Q: What does r²SCAN on r²SCAN+rVV10 geometries give for a C atom (bonded to 2 H and 2 F) of intact adsorbed CH2F2 on hydroxyl-covered monoclinic HfO2(-111) with OH densities of 2.3 nm⁻² (terminal) and 2.3 nm⁻² (bridging) (coverage 0.76 per nm²)?
A: The ground-state q_Bader(C) is 1.07 e.

Task: estimate the r²SCAN on r²SCAN+rVV10 geometries result for a C atom (bonded to 3 H and N; one of 8 alike) of intact adsorbed Zr(NMe2)4 on dried amorphous SiO2, with strained, exposed Si and 1.4 free OH per nm² (coverage 0.69 per nm²) (remark: one small patch, and a learned potential made the glass; the surface is metastable, as it has a lower form).
Answer: ground-state q_Bader(C) 0.31 e, Bader charge on core-ionised C, counting the hole's positive charge -0.80 e, Bader electrons gained by the adsorbate upon core-hole creation (overestimates the charge transfer) 0.11 and spread of the C 1s initial-state shifts across like atoms (highest minus lowest) 0.83 eV

Task: estimate the r²SCAN on r²SCAN+rVV10 geometries result for a C atom (in C2H5Zn; bonded to 2 H, C and Zn) of the adsorbed product of the step O-H* + ZnEt2 → O-ZnEt* + C2H6 on chlorinated α-phase Al2O3(0001) bearing 5.1 terminal chlorine (Cl) and 5.1 bridging OH groups per nm² (coverage 0.73 per nm²) (remark: the product may have lower forms).
Answer: ground-state q_Bader(C) -0.26 e, Bader charge on core-ionised C, counting the hole's positive charge -1.15 e and Bader electrons gained by the adsorbate upon core-hole creation (overestimates the charge transfer) 0.20